[PBEsol] SiGe (R3m): computed largest gap near EF = 0.408 eV, computed energy separation between the highest filled and lowest empty states = 0.408 eV; vs measured: Si0.5Ge0.5 (alloy, amorphous): optical gap = 1.45 eV (film, hydrogenated a-Si,Ge:H, about 50 at.% Ge, glow discharge, Tauc plot)
[r2SCAN] LuS, (001) film, about 11 Å thick: average DOS within approximately ±0.2 eV of the Fermi level = 0.426 states/eV per atom
[r2SCAN+D3(BJ)] NbWSe4 (C2/m): mean interlayer distance = 6.442 Å
[RPBE] ZrSi4GeN8 (I-4) (remark: doubtful: it includes the strain energy of another functional's geometry): formation energy = -0.76 eV/atom
[r2SCAN+rVV10] ScBiSb2Se3Te3 (Pm), 2D slab, number of layers: 1 (remark: doubtful): ionization potential (IP) = 5.70 eV
[PBE] Ni3GeSi2 (Pmmn): bulk modulus K = 158 GPa
[r2SCAN] D03 Fe3Ga(110), 6.0 Å thin film: average DOS within approximately ±0.2 eV of the Fermi level = 0.668 states/eV per atom, spin polarisation near the Fermi level = -35.62 %, largest on-site spin moment = 2.807 μ_B
[rev-vdW-DF2] SnPbSeTe (P4/nmm), neutral Cu in an interstitial position (Cu_i), supercell of 32 atoms: largest displacement of a host atom = 0.150 Å
[PBEsol+D3(BJ)] In3P2Sb(010) (Imm2), 19.3 Å thin film: ionization potential (IP) = 4.47 eV
[LDA] Mg2GeSiO6 (R3), Cu on the Mg site (CuMg) (site 2 of 2), site fraction 1/8: total magnetization of the cell = 0.999 μ_B, largest on-site spin moment = 0.610 μ_B
[PBE] GeSi3 (R3m), Al on the Ge site (AlGe), site fraction 1/7: energy of substitution = 0.83 eV
[PW91] TiTaSi2(100) (Immm), 7.1 Å thin film: workfunction = 4.07 eV